* H2Se on Si(100)-(2×1) with each dimer atom capped by a single H, coverage 0.85 per nm², intact: RPBE-D3//r2SCAN+rVV10 (remark: not checked against measurements) adsorption energy (negative if bound) -0.19 eV
* BMe3 adsorbed on α-cristobalite SiO2(101) with 2.4 OSiMe3 and 2.4 OH per nm², coverage 0.61 per nm², intact: RPBE-D3//r2SCAN+rVV10 (remark: not checked against measurements; one of several forms of this termination) adsorption energy (negative if bound) -0.43 eV
* F adatom on Ir(211) precovered with 16.4 B atoms per nm², 1.09 nm² cell: rev-vdW-DF2 (remark: this method missed its lab check on clean surfaces) adsorption energy (negative if bound) -5.55 eV, change in adsorption energy from the clean surface (positive if weaker) -1.30 eV
* CH3F/Ru(0001) adsorption system: r2SCAN+rVV10//rev-vdW-DF2 (remark: the same calculation in rev-vdW-DF2 missed its lab check) adsorption energy (negative if bound) -0.42 eV, formation energy (against CH4(g), HF(g) and H2(g)) 0.78 eV
* atomic Cl adsorbed on Al/Ni-terminated NiAl(110) precovered with 8.5 Cl per nm², 0.94 nm² cell: rev-vdW-DF2 (remark: this method missed its lab check on clean surfaces) adsorption energy (negative if bound) -2.45 eV, change in adsorption energy from the clean surface (positive if weaker) 0.87 eV
* H2S adsorbed on fluorinated rutile SnO2(110), with 4.7 terminal F and 4.7 bridging F per nm², coverage 0.78 per nm², intact: RPA@PBEsol//r2SCAN+rVV10 (remark: not checked against measurements; depends on the slab's thickness) adsorption energy (negative if bound) -0.21 eV
* Mo(N(CH3)2)4 adsorbed on Si-terminated tetragonal MoSi2(112) precovered with 15.7 Si per nm², 1.65 nm² cell: r2SCAN+rVV10//rev-vdW-DF2 (remark: the same calculation in rev-vdW-DF2 missed its lab check on clean surfaces; the surface itself rearranges; the layer rearranges into a lower form than its reference; an adsorbed state may be short-lived; the search may have missed a lower arrangement of the layer; the layer is metastable) adsorption energy (negative if bound) -3.21 eV
* MoCl5(ads) on O-precovered Mo(321) with an O areal density of 10.8 × 10^14 cm⁻², 1.11 nm² cell: RPBE//rev-vdW-DF2 (remark: the same calculation in rev-vdW-DF2 missed its lab check on clean surfaces; the layer rearranges into a higher form than its reference, and a lower one may exist; an adsorbed state may be short-lived; it may split as it lands) adsorption energy (negative if bound) -0.97 eV, change in adsorption energy from the clean surface (positive if weaker) 3.87 eV
* Hacac (enol) on bare Cu2O(111), coverage 0.81 per nm², intact: HSE06-D3//r2SCAN+rVV10 adsorption energy (negative if bound) -1.57 eV
* CO2 adsorbed on bare Ge(100), with buckled dimers (p(2×2)), coverage 0.78 per nm², intact: HSE06-D3//r2SCAN+rVV10 (remark: the same calculation in r2SCAN+rVV10 missed its lab check) adsorption energy (negative if bound) -0.30 eV
* SiCl3F on Ni/Si-terminated NiSi(111): optB88-vdW//rev-vdW-DF2 (remark: the same calculation in rev-vdW-DF2 missed its lab check) adsorption energy (negative if bound) -0.50 eV, formation energy (against HF(g), SiH4(g), HCl(g) and H2(g)) -4.26 eV
* H2S on a GaN(0001) slab with OH on three out of four top Ga atoms and H2O on the others, coverage 0.95 per nm², intact: rev-vdW-DF2//r2SCAN+rVV10 (remark: not checked against measurements; the slab has an unscreened polarization field; the surface is metastable, as it has a lower form) adsorption energy (negative if bound) -0.36 eV